antipolar orthorhombic (Pbca) HfO2 with Sc on 6.25% of the cation sites, compensating vacancies on 1.56% of the O sites and uncompensated vacancies on 1.56% of the O sites, stress-free, one quasi-random Hf30Sc2O62 cell by r2SCAN+rVV10 (remark: not checked against measurements) => theoretical bandgap (counting any defect levels) 1.51 eV